DFT results

crystal	case	method	remark	initial-state ΔBE(O 1s) vs. the O mean in the defect-free film [eV]	O 1s binding energy shift in the initial-state approximation, relative to the same atom without the defect [eV]
InGaZnO$_{4}$ (amorphous, quench rate = 3 K/ps)	O atom (bonded to 2 In, 1 Ga and 1 Zn; 2.44 Å from the defect) at interstitial H (charge -1; as H on metal; nearest metals Zn at 1.6 Å, Zn at 1.7 Å, Ga at 2.7 Å, In at 2.9 Å and In at 3.3 Å)	r²SCAN	not checked against measurements; a learned potential made the glass; usually not the lowest form at this charge; without the cell's charged background, about 0.2 eV higher per unit of positive charge; with the core hole its sign may differ	0.00	-0.43